single WSe2 sheet, one impact of a neutral 25 eV Kr atom, along the surface normal, aim point offset 0.1 Å from the uppermost W atom, line of flight 1.84 Å from a top-layer Se and 1.87 Å from a second top-layer Se, substrate at 0 K, depths positive below the host's highest atom, negative above / r²SCAN molecular dynamics (remark: one trajectory, not a mean) / kinetic energy of the slab (at 689.7 fs): 8.35 eV
atomic I adsorbed on Si-terminated C54-TiSi2(111) precovered with 4.4 CH3CH(CH3)O per nm², in-plane cell area 1.36 nm² / rev-vdW-DF2 (remark: the surface itself rearranges; the layer rearranges into a higher form than its reference, and a lower one may exist; the layer has a lower arrangement that the search missed; the search may have missed a lower arrangement of the layer) / net Bader charge on the adsorbate: -0.43 e / work function change on adsorption: 0.16 eV / highest harmonic wavenumber of the adsorbate: 95 cm-1
near-interface O vacancy at the nitrided SiO2/Si(110) interface, distance to interface 1 = 3.4 Å, in a-SiO2, Si coordination number 2 / HSE (remark: one site in one model) / net spin moment (charge state +1): 1 μB / shortest distance across the vacancy, Si-Si (charge state +1): 4.79 Å / largest Hirshfeld spin of one atom, on Si (charge state +1): 0.63 μB
C on Ga's site with added H near the interface of Al2O3 on cation-terminated In0.5Ga0.5As(001), distance into In0.5Ga0.5As from interface 1: 2.9 Å (upper cation-terminated (001) face of In0.5Ga0.5As, Al2O3 overlayer) / TASK (remark: one site in one model; one charge is only metastable; includes a wider rearrangement of the stack; the defect moves or rebonds away from this site; the same calculation in HSE06 missed its lab check) / transition level above valence band of In0.5Ga0.5As (+2/0): -0.12 eV / transition level above valence band of In0.5Ga0.5As (+1/0): -0.72 eV / transition level above valence band of In0.5Ga0.5As (0/-1): 2.13 eV / transition level above valence band of In0.5Ga0.5As (0/-2): 1.42 eV
alpha-Al2O3 (R-3c), N on O's site next to Zr on Al's site, in its lowest form at each charge / r²SCAN (remark: the supercell may bias an open shell's anisotropy; not checked against measurements) / lowest principal value of the elastic dipole (positive if it expands the crystal) (charge -1, Fermi level at the valence band top): 14.0 eV / middle principal value of the elastic dipole (positive if it expands the crystal) (charge -1, Fermi level at the valence band top): 27.7 eV / highest principal value of the elastic dipole (positive if it expands the crystal) (charge -1, Fermi level at the valence band top): 31.7 eV
normal Si-Si bond with an extra H atom near the interface of SiO2 on the (001) face of relaxed Si0.5Ge0.5, at a depth of 0.7 Å in the Si0.5Ge0.5 from interface 2 / r²SCAN (remark: one site in one model; a metastable level in HSE06; the passivant doesn't stay bonded at the defect; the same calculation in HSE06 missed its lab check) / transition level above valence band of Si0.5Ge0.5 (0/-1): 0.32 eV
gaseous AsH(OMe), name: hydrido(methoxo)arsenic / binary-encounter-Bethe (BEB) theory on G0W0 levels//ωB97X-D3(BJ) (remark: this method missed its lab check) / peak total electron-impact ionization cross section: 9.17 Å²
cubic BN (F-43m), N-site O neighboring B-site Si, charge 0, Cs symmetry, atom: the defect's Si, with 1 O, 3 N and 1 B as neighbours / r²SCAN / on-site force constant (stiffest axis, with all other atoms held): 46.0 eV/Å² / on-site force constant (middle axis, with all other atoms held): 42.9 eV/Å² / on-site force constant (softest axis, with all other atoms held): 25.6 eV/Å²
amorphous HfSiO4, reaction Si-O + HBr → Si-Br + H-O of one molecule with one Si-O bond, at one 1.6 Å bond picked for a low transition state and for a low product, with the attacked Si bonded to 4 O, and the leaving O to 2 Si at an angle of 130° to the bond, with the molecule beside it, before it reacts / r²SCAN+rVV10 (remark: a learned potential made the glass; other bonds change too) / Bader charge of the attacked Si: 3.25 e / Bader charge of the leaving O: -1.64 e / Bader charge of the molecule's Br: -0.13 e / Bader charge of the transferred H: 0.20 e
aqueous-phase oxidation of Si(GeH3)(OH)F-GeH3 (a cluster representing SiGe) at the Si-Ge bond by the HO2⁻ ion, with 3 more explicit water molecules and 1 mol dm⁻³ etchant, oxidation in more than one step, not the most favourable route found / ωB97M-V/C-PCM//B3LYP-D4 (remark: this method missed its lab check; rough, as a constrained structure stands in for a saddle; ωB97M-V's barriers for Ge and SiGe are far above those from measured etch rates) / Gibbs energy barrier at 25 °C (largest rise from the reactants or any minimum reached first): 48.6 kJ/mol
bare (10-10) β-Si3N4, surface Si atom (bonded to 3 N, and to O of the adsorbate; 0.3 Å above the adsorbate-free surface's top heavy atom) beside intact adsorbed EtOH, at a coverage of 0.76/nm² / HSE06 ΔSCF on r²SCAN+rVV10 geometries (remark: its lab check passed, but had no case like this; a bond of the surface opens) / core-level Si 2p3/2 binding energy (from the vacuum level of the adsorbate-free surface, calibrated to one measured line): 108.47 eV / core-level Si 2p3/2 binding-energy shift (relative to the substrate's own line): 1.03 eV
cubic W (Im-3m), Nb_W at the 71° mixed 1/2⟨111⟩ dislocation, Burgers vector b = 1/2⟨111⟩, ξ = ⟨111⟩, glide on (110), linear defect density of 1 per 8.2 Å / r²SCAN on PBEsol geometries (remark: this method missed its lab check) / binding energy to the dislocation (positive if they attract): 0.37 eV